copper aluminum ditelluride (Pmc2₁) was studied in r2SCAN+D4, where its net magnetic moment equals 0.0 μB per atom.
NdCoAl₄ (Pmma) was studied in r2SCAN (remark: 4f moments left out), where its net magnetic moment equals 0.0 μB per atom.
Within r2SCAN, CaAgSi (Pnma) is found to have a net magnetic moment of 0.0 μB per atom.
UPt (Cmcm) was studied in r2SCAN, where its net magnetic moment equals 0.0 μB per atom. As measured, UPt (Cmcm) has a saturation moment per atom of 0.1 μB (CrB type, approximate, magnetization).
Within r2SCAN+rVV10, Tl₃AgO₂F₄ (P2₁/m) is found to have a net magnetic moment of 0.0 μB per atom.
Within r2SCAN+D4, NbVO₅ (Cm) is found to have a net magnetic moment of 0.0 μB per atom.
Within r2SCAN, silver nitrate (R-3c) is found to have a net magnetic moment of 0.0 μB per atom.
Within HSE06+D3, HgInIO₆ (P321) is found to have a net magnetic moment of 0.0 μB per atom.
Within r2SCAN, NpGa₂Si (Cmcm) is found to have a net magnetic moment of 0.0 μB per atom.
Within PBE, NbPt (Cmcm) is found to have a net magnetic moment of 0.0 μB per atom.
Within r2SCAN+rVV10, lead iodate (P-3) is found to have a net magnetic moment of 0.0 μB per atom.
Within r2SCAN, Li5HO2 (Imm2) is found to have a net magnetic moment of 0.0 μB per atom.
TiP₂S₆ (Fdd2) was studied in vdW-DF3-opt2, where its net magnetic moment equals 0.0 μB per atom.
Within r2SCAN, SmCuGa₃ (I4mm) (remark: 4f moments left out) is found to have a net magnetic moment of 0.0 μB per atom.
Within r2SCAN+rVV10, SrZnCl₄ (I4₁/a) is found to have a net magnetic moment of 0.0 μB per atom.
Within r2SCAN+rVV10, Ruddlesden-Popper barium orthoplumbate (I4/mmm) is found to have a net magnetic moment of 0.0 μB per atom.
Rh₃TiTe₆ (C2/m) was studied in r2SCAN+rVV10 (remark: the magnetic order is undecided), where its net magnetic moment equals 0.1 μB per atom.
Within r2SCAN, Ir₃S₈ (R-3) is found to have a net magnetic moment of 0.0 μB per atom.
CsBePS4 (I-4) was studied in r2SCAN+rVV10, where its net magnetic moment equals 0.0 μB per atom.
Within r2SCAN, Ca₂MgSb₂ (Pnma) is found to have a net magnetic moment of 0.0 μB per atom.
Within r2SCAN+rVV10, BiHgO2Cl (C2/c) is found to have a net magnetic moment of 0.0 μB per atom.
Ag₂BaO₄ (I4₁/amd) was studied in r2SCAN, where its net magnetic moment equals 0.0 μB per atom.
Pd2Bi (I4/mmm) was studied in r2SCAN, where its net magnetic moment equals 0.0 μB per atom.
Within r2SCAN+rVV10, RhSn (Pm-3m) is found to have a net magnetic moment of 0.0 μB per atom.